Computed values

Se (space group Pm-3m), (111) surface, 12.9 Å film by r2SCAN -> WF 5.21 eV [experiment: Se (phase not stated): work function 5.9 eV (clean surface in vacuum)]
(110)-oriented ThSe surface (space group Pm-3m, #221), film thickness 20.4 Å by r2SCAN -> WF 2.35 eV
Fe3B2 (space group P4/mbm), (101) surface, 5.0 Å film by r2SCAN (remark: doubtful) -> WF 4.34 eV
(100)-oriented ZnIr3 surface (space group Imm2, #44), film thickness 4.1 Å by MGGAC -> WF 4.52 eV
Mg3RhCu2 (space group P4/mmm), (110) surface, 8.9 Å film by r2SCAN -> WF 4.05 eV
Co4Ni5 (space group I4/mmm), (001) surface, 3.5 Å film by r2SCAN -> WF 4.75 eV
(001)-oriented SrBaGe3 surface (space group Cmcm, #63), film thickness 8.4 Å by PBEsol -> WF 3.22 eV
La2RhSn4 (space group Amm2), (010) surface, 11.5 Å film by r2SCAN (remark: doubtful: the cell's symmetry or starting geometry may have kept it from a lower structure) -> WF 3.68 eV
(100)-oriented ZnBaGe3 surface (space group I4mm, #107), film thickness 7.1 Å by PBEsol -> WF 3.53 eV
AlGaSe3, V_{Al}^{×} in a sheet, 60-site supercell by r2SCAN+D3(BJ)-ATM (remark: doubtful) -> WF 6.18 eV
(0001)-oriented Bi2Ti6N surface (space group P-3m1, #164), film thickness 14.4 Å by HSE06 -> WF 3.96 eV
(110)-oriented InRhZrMg surface (space group F-43m, #216), film thickness 9.3 Å by PBEsol -> WF 3.83 eV
ZnAgAu2, (110)-oriented film, around 10 angstroms thick, outermost silver swapped out for indium by PBEsol -> WF 4.65 eV
(100)-oriented Cu4Ni3 surface (space group C2/m, #12), film thickness 5.4 Å by PBEsol+SOC -> WF 4.52 eV
Th2NSbO, (100) film, about 10 Å thick by HISS -> WF 2.99 eV
(001)-oriented Ni3Si4 surface (space group C2/m, #12), film thickness 9.0 Å by r2SCAN -> WF 4.41 eV